optB88-vdW//rev-vdW-DF2 predicts that SiH2I on tetragonal WSi2(112), Si-terminated, precovered with N(CH3)2 (4.0 nm⁻²) (1.24 nm² cell) (remark: the same calculation in rev-vdW-DF2 missed its lab check on clean surfaces) has a formation energy relative to SiH4(g), HI(g) and H2(g) of -1.32 eV.